Calculated properties

Compound, Functional, Remark, "E_ads relative to the isolated atom, incorporated or surface-restructured configuration [eV]"
adsorbed Cu monomer at a type-B step (triangular microfacet) on Zn(0001), r2SCAN+rVV10, "this method missed its lab check on metal adatoms; one such structure, met by chance", -3.550